{"formula": "ZrNb2N3", "sg": "Immm", "case": "-1.2% biaxial strain in the (100) plane", "xc": "DFT (PBE)", "volume [Å^3/atom]": 11}
{"formula": "Hf2Mn3CuBi3", "sg": "P6_3/mcm", "xc": "DFT (PBE)", "volume [Å^3/atom]": 20}
{"formula": "CrMoCN", "sg": "P3m1", "xc": "DFT (PBEsol)", "DOS at the Fermi level [states/eV per atom]": 0.739, "⟨vF⟩ [10⁵ m/s]": 2.189, "spin polarization near EF [%]": 49.58, "largest atomic spin magnetic moment [Bohr magnetons]": 0.730}
{"formula": "zinc-blende cadmium selenide", "sg": "F-43m", "case": "on the lattice of HgSe", "experiment": "unstrained CdSe (P63mc): Poisson's ratio = 0.37, longitudinal speed of sound = 3.86 km/s (single crystal, 300 K, piezoelectrically active mode), transverse speed of sound = 1.54 km/s (300 K), Debye temperature = 180 K", "xc": "r2SCAN meta-GGA", "ν_VRH": 0.345, "longitudinal sound speed in the polycrystalline material [km s⁻¹]": 3.544, "polycrystalline transverse sound velocity [km s⁻¹]": 1.723, "Debye temperature from elastic constants [K]": 186.1}